{"compound": "(100) GeSc₂Se₂Te₂ surface", "space_group": "No. 44", "system": "8.5 Å film", "method": "optB88-vdW", "surface energy γ [J m-2]": 0.39}
{"compound": "SrCd3F8", "space_group": "Pm-3m", "method": "DFT (PBEsol)", "density ρ [g/cm^3]": 5.789, "average nearest-neighbor distance ⟨d_NN⟩ [Å]": 2.364, "lattice constant a [Å]": 5.490, "mean Cd–neighbor distance (8 nearest neighbors) [Å]": 2.357, "mean Sr–neighbor distance (8 nearest neighbors) [Å]": 2.440}